DFT results

In3Ga3Al2As8 (space group R3m), on the lattice of In3Ga3Al2Sb8; HISS+SOC; calculated energy gap 0.0 eV
orthorhombic La2PdCu (space group Amm2, No. 38); PET-OMAD-S (machine-learned potential) (remark: doubtful: it relaxed to a cell whose proportions differ from the given one's by over 8%; without LO-TO splitting); highest-frequency Γ mode without LO–TO splitting 163 cm-1